Simulation summary

At the PBEsol ΔSCF on r2SCAN+rVV10 geometries level, a C atom (bonded to 2 H, O and C; one of 4 alike) of intact adsorbed Si(OEt)4 on clean Ru(0001) surface (0.99 nm⁻² coverage) (remark: not checked against measurements; the hole is probably overscreened in this small cell) shows a core-level C 1s binding-energy shift (relative to C bonded to 2 H, O and C in gaseous Si(OEt)4, after adding the adsorbate-free surface's work function) of -0.16 eV.
At the GGA-PBEsol level, RP-phase Ba3Sn2O7 (stress-free I4/mmm structure, axes of the undistorted Ruddlesden-Popper cell, a ≤ b) (remark: not checked against measurements) shows a mean octahedron–anion–octahedron bond angle of 178.8 degrees.
According to r2SCAN+rVV10//rev-vdW-DF2, Al–N(CH3)2 bond cleavage in Al(N(CH3)2)2Cl* giving Al(N(CH3)2)Cl* + N(CH3)2* on the Al termination of Al3Ti(110) (remark: this method puts whole depositions too far uphill) has a reaction energy at infinite separation of the adsorbed species of 0.05 eV.
At the GGA-PBEsol level, wurtzite GaN containing 33.3 at.% yttrium relative to total cations ((0001) film, -2% biaxial strain, Ga32Y16N48 SQS cell, homogeneous polarization switching via the h-BN-like structure) (remark: not checked against measurements) shows a ferroelectric switching barrier of 382.1 meV per formula unit and a relative energy of the reversed state (initial state = 0, dopants not redistributed) of 1.5 meV per formula unit.
According to r²SCAN, O_i in a stack of amorphous Al2O3 between W(110) electrodes at 6.2 excess O per square nanometre (1.4 Å from the outermost atomic plane of the electrode at interface 1, 8.8×10¹³ cm⁻²) (remark: one site in one model; only its sign was checked against measurements) has a Δφbn (positive if EWF rises) of 0.20 eV.
At the a collision-limit estimate on PBE0-D3(BJ) level, the gas-phase reaction [AlH2(NEtMe)]2 → 2 AlH2(NEtMe) (remark: not checked against measurements) shows an upper-limit estimate of log10(k∞ / s⁻¹) at T = 200 °C of -4.9, an upper-limit estimate of log10(k∞ / s⁻¹) at T = 300 °C of -0.4 and an upper-limit estimate of log10(k∞ / s⁻¹) at T = 400 °C of 2.7.
At the LC-ωPBE-D3(BJ)/SMD//B3LYP-D4 level, Ge-H bond cleavage in GeH2(SiH3)-H (SiGe cluster model) by aqueous OH⁻ (3 additional explicit water molecules, 1 M etchant, direct pathway without adduct formation) (remark: this method missed its lab check) shows a relative Gibbs energy of the pre-reactive complex (25 °C, separated reactants as zero) of 29.5 kJ mol⁻¹, a ΔG(separated reactants → intermediate) at 25 °C, with the bond cleaved and a new substituent on the central atom of 121.6 kJ mol⁻¹, a Gibbs free energy of the second transition state (H transfer) relative to the separated reactants at 25 °C of 126.4 kJ mol⁻¹ and a G(product complex) − G(separated reactants) at 25 °C of 26.0 kJ mol⁻¹.
At the LAK on r2SCAN geometries level, a Ga atom (bonded to 4 O; to 5 O without the defect; 3.45 Å from the defect) at interstitial H (charge -1; as a hydroxyl; nearest metals Ga at 2.4 Å, Zn at 2.6 Å, Zn at 2.8 Å, In at 2.9 Å and Ga at 3.0 Å) in non-crystalline In–Ga–Zn oxide with [In]:[Ga]:[Zn] = 4:2:3 (remark: such values missed their lab check; a learned potential made the glass; metals trap two of the electrons, and in HSE06 such forms are almost never as stable as charge +1) shows a ⁷¹Ga quadrupolar coupling constant C_Q of -16.5 MHz.
According to LAK on r2SCAN geometries, an O atom (bonded to 1 In and 2 Zn at 1.86 to 2.00 Å) in reduced-density amorphous InGaZnO4 (ρ = 4.75 g cm⁻³) (undefected host, quenched structure no. 6) (remark: such values missed their lab check; a learned potential made the glass) has a nuclear quadrupole coupling constant C_Q of ¹⁷O of 4.29 MHz.
According to transition-state theory on r2SCAN+rVV10, the reaction O-H* + MoCl5 → O-MoCl4* + HCl on monoclinic ZrO2(-111), hydroxylated (4.5 bridging OH per nm²) (cell footprint 1.33 nm², gas pressure set to 10 Pa) (remark: this method missed its lab check on sticking probabilities; a lower path may exist; includes a rearrangement of the surface; with estimated vibrations) has an Arrhenius activation energy of the reaction from the adsorbed state at 250 °C of 1.21 eV, a lg(A/s⁻¹) for the forward reaction of the adsorbed reactant, T = 250 °C of 12.9 and a log10(k/s⁻¹) from the adsorbed state at 250 °C of 1.3.
At the ωB97X-D3(BJ) level, gaseous GeH2(AsH3) (name: (arsine)dihydridogermanium) shows a zero-point energy of 1.055 eV, a lowest harmonic frequency of 138 cm^-1 and a highest vibrational frequency in the harmonic approximation of 2338 cm^-1.
According to r2SCAN+rVV10//rev-vdW-DF2, Al(C2H5)3(ads) + TiI4(ads) → Al(C2H5)3I(ads) + TiI3(ads) on Al-terminated γ-TiAl(110) (remark: this method puts whole depositions too far uphill; the energy of spin polarization is rev-vdW-DF2's; an adsorbed state has a lower form, perhaps behind a barrier; the slab's lower magnetic state isn't used) has a reaction energy at infinite separation of the adsorbed species of -1.28 eV.
At the harmonic transition-state theory on r2SCAN+rVV10//rev-vdW-DF2 level, the reaction NH* + O* → OH* + N* on Si-terminated CoSi2(111) precovered with 5.4 SiCl per nm² (slab cell with a surface area of 1.12 nm²) (remark: the same calculation in rev-vdW-DF2 missed its lab check on clean surfaces' barriers; a lower minimum lies just before the saddle; only an estimate, as no saddle converged) shows a log10 of the site-normalized forward rate constant in s⁻¹ at unit coverages, 200 °C of 5.7, a log10 of the site-normalized forward rate constant in s⁻¹ at unit coverages, 300 °C of 7.3 and a log10 of the site-normalized forward rate constant in s⁻¹ at unit coverages, 400 °C of 8.4.
At the HSE level, the point defect N_O in wurtzite ZnO (charge +2, spin 1/2, about Cs symmetry, nucleus: Zn with 4 O at 1.97 to 1.99 Å, 5.01 Å from the atom with the most spin, mean of 2 alike) (remark: this charge is never the stable one; the isotropic part lacks core polarization) shows a ⁶⁷Zn HFC tensor eigenvalue of least magnitude of 0.74 MHz, an intermediate-magnitude principal value of the ⁶⁷Zn hyperfine tensor of 0.85 MHz and a principal component of A(⁶⁷Zn) with the largest absolute value of 1.28 MHz.
According to one-shot HSE06 on r2SCAN+rVV10 orbitals and geometries, an unsupported 4-cation-layer Hf0.5Zr0.5O2 (110) slab cleaved from the tetragonal P42/nmc phase (indexed on a 3.6 × 3.6 × 5.2 Å cell, Hf and Zr in alternate planes, in-plane lattice relaxed, with areas as cut, bare, held to its symmetry) (remark: not checked against measurements; keeps its phase only while its symmetry is held; the k-mesh can miss a band edge) has an ionization energy averaged over both surfaces of 8.37 eV, a χ (mean of both faces) of 3.68 eV and a calculated electronic band gap (counting any surface states) of 4.69 eV.
At the ωB97M-V//r2SCAN+rVV10 level, the reaction Sn* + Hhfac(g) → Sn(hfac)* + H* (on O) at a top Sn atom (originally bonded to 5 O) on (110)-oriented rutile SnO2 with a bare surface (1.29 nm² slab cell) (remark: not checked against measurements; sensitive to the slab's thickness) shows a ΔE_rxn for the ligand-uptake step of -3.42 eV.
At the r2SCAN + T-matrix and Boltzmann transport level, the point defect Zn_i in B1 MgO (+2 charge state, excluding phonon scattering by free carriers) (remark: this method missed its lab check on dopants that give free carriers; the defect's scattering is probably a little low) shows a defect concentration for a 10% reduction in lattice thermal conductivity at 300 K of 1.1e+19 cm^-3 and a defect concentration for a 50% reduction in lattice thermal conductivity at 300 K of 1.6e+20 cm^-3.
At the scalar-relativistic r2SCAN level, an isolated neutral Ni–I atom pair (positive sign corresponds to δ+ on I, lowest electronic state obtained) shows a dipole moment at a separation of 0.3 Å of -1.66 D, a dipole moment at a separation of 0.35 Å of 0.02 D, a dipole moment at a separation of 0.4 Å of -1.09 D, a dipole moment at a separation of 0.45 Å of -0.30 D, a dipole moment at a separation of 0.5 Å of -0.55 D and a dipole moment at a separation of 0.6 Å of -0.96 D.
According to r2SCAN+rVV10, polar orthorhombic (Pca21) ZrO2 with Gd on 6.25% of the cation sites, Ga on 6.25% of the cation sites and compensating vacancies on 3.12% of the O sites (stress-free, one quasi-random Zr28Gd2Ga2O62 cell) has an ECN(O) of 3.3 and an average bond length lav of O of 2.130 Å.
At the transition-state theory on r2SCAN on r2SCAN+rVV10 geometries level, one He atom in amorphous SiOCN with 11 at.% H (Si40O40N18C10H14 model) (remark: not checked against measurements; the glass is a bond-switching model; uncertain by an order of magnitude or more; a real film may be far more permeable) shows a common logarithm of the infinite-dilution permeability in mol m⁻¹ s⁻¹ Pa⁻¹ at T = 25 °C (median of 5 supercells) of -17.8, a common logarithm of the infinite-dilution permeability in mol m⁻¹ s⁻¹ Pa⁻¹ at T = 200 °C (median of 5 supercells) of -16.1 and a common logarithm of the infinite-dilution permeability in mol m⁻¹ s⁻¹ Pa⁻¹ at T = 400 °C (median of 5 supercells) of -15.2.
At the PBEsol ΔSCF on r2SCAN+rVV10 geometries level, a C atom (in C10H12HfLaO3; bonded to H, 2 C and La; one of 10 alike) of the adsorbed product of the step Hf-O-H* + LaCp3 → Hf-O-La(C5H5)2* + CpH (earlier: HfCl4 binds at O-H and loses Cl as HCl, then H2O replaces the grafted group's Cl with OH, releasing HCl (three times)) on α-cristobalite SiO2(101) surface with 4.9 single silanol groups per nm² (0.61 nm⁻² coverage) (remark: not checked against measurements; the product may have lower forms; less sure, as electrons probably drifted into a level that the hole pulls down) shows a core-level C 1s binding-energy shift (relative to C bonded to H, 2 C and La in gaseous LaCp3) of 0.07 eV.
According to LAK on r2SCAN geometries, an In atom (bonded to 6 O at 2.08 to 2.41 Å) in amorphous In-Zn oxide (In:Zn = 1:3) (defect-free, quenched sample 4) (remark: such values missed their lab check, which had only other elements; a learned potential made the glass) has a ¹¹⁵In quadrupolar coupling constant C_Q of 112 MHz.
According to r2SCAN+rVV10, Co_6 on ML 1T-PtSe2 (most stable three-dimensional or standing geometry) has a shortest Co-Co bond length in the cluster of 2.34 Å, a d_min(Se_surf) of 2.38 Å, a net Bader charge of the cluster of 1.47 e, a net spin magnetization of the cluster by Hirshfeld partitioning of 12.0 μ_B and a cluster/support interaction energy with the isolated cluster kept at its adsorbed geometry (positive for attraction) of 5.45 eV.
According to RPBE, P at the Σ3 (110) twist grain boundary in bcc Mo (one solute atom per 0.84 nm²) (remark: only its sign in r2SCAN was checked against measurements) has a solute-induced change in the work of separation per solute atom in the Rice-Wang model, lowest-energy site on either fracture surface (negative = embrittling) of -1.93 eV.